Computed values

| Crystal | Case | Theory | Remark | Result |
|---|---|---|---|---|
| 6-atom Sb cluster on β-Si3N4(10-10) with 4.5 NH2 and 4.5 NH per nm² | unreacted with the surface | rev-vdW-DF2 | the same calculation in r2SCAN+rVV10 missed its lab check; the flat form isn't level | energy of the non-flat (heaped or upright) geometry referenced to the flat-lying geometry -1.05 eV |
| reaction Ni(tmeda)* → Ni(CH3N(CH3)CH2CHN(CH3)CH3)* + H* on Al-terminated NiAl(100) | tmeda: tetramethylethylenediamine | harmonic transition-state theory on rev-vdW-DF2 | this method missed its lab check on barriers; the barrier may be too low, as DFT didn't follow the whole path | log10 of the forward rate constant in s⁻¹ at 200 °C 3.3; log10 of the forward rate constant in s⁻¹ at 300 °C 5.1; log10 of the forward rate constant in s⁻¹ at 400 °C 6.4; 300 °C reverse rate constant per site at unit coverages, log10(k/s⁻¹) 0.0 |